Simulation summary

According to r²SCAN, Si5C3 [Pm] (+2% uniaxial strain along [100]) has a longest Si bond length in the first coordination shell of 2.088 angstrom and an average strain perpendicular to the loading direction of -0.347 %.

According to HSE06, CsCuCl2 [Cmcm] has a calculated energy gap of 3.6 eV.

At the PBE level, SnSi11 [Cm] (-0.75% uniaxial strain along [001]) shows a longest Si bond length in the first coordination shell of 2.565 angstrom and an average strain perpendicular to the loading direction of 0.151 %.

At the SCAN level, ZrNbSi2O8 [I-4m2] (+3.6% uniaxial strain along [001]) shows a DOS within ~0.4 eV of EF of 0.235 states/eV per atom.

According to LDA, GeSb2Se4 [I-4m2] has an average volume per atom of 25 Å3/atom.

At the MACE-MPA-0 (machine-learned potential) level, Ga2In3N5 [R-3m] (remark: without LO-TO splitting) shows a maximum zone-center phonon frequency (no LO-TO splitting) of 518 cm^-1.

According to r²SCAN, Zr2NTe [Pmm2] (+3% biaxial strain in the (100) plane, other dimensions held) has a DOS within ~0.2 eV of EF of 0.584 states/eV per atom.

At the vdW-DF level, Hf2S2SeTe [P3m1] (on the lattice of Mo2S2SeTe) shows a DOS within ~0.2 eV of EF of 0.648 states/eV per atom.